First-principles data

| compound | space group | method | mean Bader charge (Ba) [e] | mean Bader charge (V) [e] | mean Bader charge (B) [e] | mean Bader charge (F) [e] |
|---|---|---|---|---|---|---|
| BaV(BF4)F6 | Pnma | r²SCAN | 1.82 | 2.65 | 2.53 | -0.70 |